Simulation summary

| compound | space group | system | method | remark | result |
|---|---|---|---|---|---|
| rhombohedral ErKO2 | R-3m | missing erbium atom | r²SCAN with HSE06 band edges | - | emission width at 300 K (electron capture at charge -2) 0.62 eV |
| monoclinic palladium selenite | P21/m | interstitial hydrogen | r²SCAN+rVV10 with HSE06 band edges | - | emission width at 300 K (electron capture at charge +1) 0.48 eV |
| monoclinic ZnBa2Si2O7 | C2/c | missing zinc atom | r²SCAN with HSE06 band edges | - | emission width at 300 K (electron capture at charge -1) 0.76 eV |
| trigonal Pt2TlSe3 | P-3m1 | substitutional phosphorus impurity at the selenium site | r²SCAN with HSE06 band edges | - | emission width at 300 K (electron capture at charge 0) 0.23 eV |
| 4H-silicon carbide | P63mc | substitutional potassium impurity at the carbon site, Wyck. 2b, frac. coords. 1/3 2/3 0.44 | DD-RSH-CAM | further charges may be stable | emission width at 300 K (hole capture at charge +1) 0.32 eV |
| rhombohedral NdKS2 | R-3m | substitutional zirconium impurity at the neodymium site | r²SCAN+rVV10 with HSE06 band edges | further charges may be stable | emission width at 300 K (hole capture at charge 0) 0.35 eV |
| ζ-niobium(V) oxide | - | substitutional fluorine impurity at the oxygen site, site (0.11, 0.45, 0.97), multiplicity 8, Wyckoff letter f | HSE06 | further charges may be stable | emission width at 300 K (hole capture at charge 0) 0.66 eV |
| cubic ordered Hg0.125Cd0.875Te | F-43m | interstitial tellurium | HSE06 | - | emission width at 300 K (electron capture at charge +1) 0.23 eV |